| crystal | symmetry | case | theory | negative of the reaction energy for CH$_4$ uptake [eV per molecule] | relative mass taken up as CH$_4$ in the first step [%] | negative of the reaction energy for H$_2$ uptake [eV per molecule] | relative mass taken up as H$_2$ in the first step [%] |
|---|---|---|---|---|---|---|---|
| GaAg$_3$La$_4$ | P4/mmm, tetragonal | species: CH4 H2 | r²SCAN | 3.31 | 0.90 | 2.04 | 0.32 |